Calculated properties

WC run on ordered Sc0.5Al0.5N in P3m1, (11-20)-oriented surface, slab thickness = 10.0 Å finished: electron affinity = 2.07 eV
r2SCAN+rVV10 run on Sn2TeS2Se in Cm, nanosheet, layer count 2 (remark: doubtful) finished: electron affinity = 5.64 eV
PBEsol run on CSi7 in R3m, (11-20)-oriented surface, slab thickness = 3.7 Å finished: IP = 5.17 eV
vdW-DF-cx run on LiAgSe in P21, (100) surface, 4.1 Å film (remark: doubtful: it includes the strain energy of another functional's geometry) finished: surface energy σ = 0.61 J/m2